C11H15ClN2O2 [#11]
functional: r²SCAN+rVV10
first-neighbor distance r(H–N): 1.01 Å
first-neighbor distance r(C–H): 1.08 Å
first-neighbor distance r(O–N): 1.24 Å
first-neighbor distance r(C–N): 1.34 Å
nearest-neighbour spacing d(C–C): 1.37 Å
first-neighbor distance r(C–Cl): 1.74 Å

MnN2O2 [#11]
functional: r²SCAN+rVV10
nearest-neighbour spacing d(N–N): 1.09 Å
first-neighbor distance r(Mn–O): 1.89 Å

KCuOsBr6 [#149]
functional: r²SCAN+rVV10
first-neighbor distance r(Os–Br): 2.49 Å
first-neighbor distance r(Cu–Br): 2.59 Å
first-neighbor distance r(K–Br): 3.21 Å

CsRb2F3 [Immm]
functional: DFT (r2SCAN)
first-neighbor distance r(Rb–F): 2.79 Å
first-neighbor distance r(Cs–F): 2.89 Å

ThCr2Ge2 [#139]
functional: DFT (r2SCAN)
nearest-neighbour spacing d(Ge–Ge): 2.51 Å
first-neighbor distance r(Cr–Ge): 2.54 Å
first-neighbor distance r(Th–Ge): 3.22 Å

Hf4V3Mn5 [#38]
functional: DFT (r2SCAN)
first-neighbor distance r(V–Mn): 2.46 Å
first-neighbor distance r(Hf–Mn): 2.86 Å
first-neighbor distance r(Hf–V): 2.92 Å

PrHoS3 [#63]
functional: DFT (r2SCAN)
first-neighbor distance r(Ho–S): 2.65 Å
first-neighbor distance r(Pr–S): 2.82 Å

Tl2PuSnSe4 [#10]
functional: r²SCAN+rVV10
first-neighbor distance r(Pu–Se): 2.85 Å
first-neighbor distance r(Sn–Se): 2.93 Å
first-neighbor distance r(Tl–Se): 3.23 Å

Co3Be2Si [#164]
functional: DFT (r2SCAN)
first-neighbor distance r(Co–Be): 2.23 Å
first-neighbor distance r(Co–Si): 2.28 Å

Hf6MnSe2 [P-62m]
functional: DFT (r2SCAN)
first-neighbor distance r(Hf–Mn): 2.55 Å
first-neighbor distance r(Hf–Se): 2.86 Å

GdBi2O4At [#123]
functional: DFT (r2SCAN)
first-neighbor distance r(Bi–O): 2.25 Å
first-neighbor distance r(Gd–O): 2.42 Å
first-neighbor distance r(Bi–At): 3.72 Å

Cs2TiP2 [#72]
functional: r²SCAN+rVV10
first-neighbor distance r(Ti–P): 2.39 Å
first-neighbor distance r(Cs–P): 3.60 Å

Li2BaTiS4 [#121]
functional: DFT (r2SCAN)
first-neighbor distance r(Ti–S): 2.27 Å
first-neighbor distance r(Li–S): 2.53 Å
first-neighbor distance r(Ba–S): 3.19 Å

MnNi2Pt8 [#12]
functional: DFT (r2SCAN)
first-neighbor distance r(Ni–Pt): 2.64 Å
first-neighbor distance r(Mn–Pt): 2.70 Å

Ba3InSe4Cl [#140]
functional: r²SCAN+rVV10
first-neighbor distance r(In–Se): 2.55 Å
first-neighbor distance r(Ba–Se): 3.10 Å
first-neighbor distance r(Ba–Cl): 3.24 Å

Pd9InGa2 [#123]
functional: DFT (r2SCAN)
first-neighbor distance r(Pd–Ga): 2.73 Å
nearest-neighbour spacing d(Pd–Pd): 2.73 Å
first-neighbor distance r(Pd–In): 2.78 Å